{"formula": "gaseous IrH(CO)3⁺", "case": "doublet, cation of: tricarbonylhydridoiridium", "xc": "ωB97X-D3(BJ)", "lowest CO ligand spin population (Hirshfeld)": 0.00, "maximum net Hirshfeld spin population (α − β) on one metal-bound CO": 0.01}
{"formula": "gaseous IrCl(CO)2⁻", "case": "doublet, anion of: dicarbonylchloroiridium", "xc": "ωB97X-D3(BJ)", "lowest CO ligand spin population (Hirshfeld)": 0.17, "maximum net Hirshfeld spin population (α − β) on one metal-bound CO": 0.19}
{"formula": "gaseous MnH(CO)3", "case": "name: tricarbonylhydridomanganese", "xc": "ωB97X-D3(BJ)", "remark": "a ground state's spin is unsure", "lowest CO ligand spin population (Hirshfeld)": -0.06, "maximum net Hirshfeld spin population (α − β) on one metal-bound CO": 0.02}
{"formula": "gaseous FeF2(CO)3⁻", "case": "doublet, anion of: tricarbonyldifluoroiron", "xc": "ωB97X-D3(BJ)", "remark": "a ground state's spin is unsure", "lowest CO ligand spin population (Hirshfeld)": -0.03, "maximum net Hirshfeld spin population (α − β) on one metal-bound CO": 0.01}
{"formula": "gaseous FeBr(CO)3", "case": "name: bromotricarbonyliron", "xc": "ωB97X-D3(BJ)", "remark": "a ground state's spin is unsure", "lowest CO ligand spin population (Hirshfeld)": -0.06, "maximum net Hirshfeld spin population (α − β) on one metal-bound CO": -0.02}
{"formula": "gaseous IrH(CO)3⁻", "case": "doublet, anion of: tricarbonylhydridoiridium", "xc": "ωB97X-D3(BJ)", "lowest CO ligand spin population (Hirshfeld)": 0.14, "maximum net Hirshfeld spin population (α − β) on one metal-bound CO": 0.34}
{"formula": "gaseous MoBr2(CO)4⁻", "case": "doublet, anion of: dibromotetracarbonylmolybdenum", "xc": "ωB97X-D3(BJ)", "lowest CO ligand spin population (Hirshfeld)": 0.00, "maximum net Hirshfeld spin population (α − β) on one metal-bound CO": 0.13}
{"formula": "gaseous Co(SiCl3)(CO)4⁻", "case": "doublet, anion of: tetracarbonyl(trichlorosilyl)cobalt", "xc": "ωB97X-D3(BJ)", "lowest CO ligand spin population (Hirshfeld)": 0.00, "maximum net Hirshfeld spin population (α − β) on one metal-bound CO": 0.34}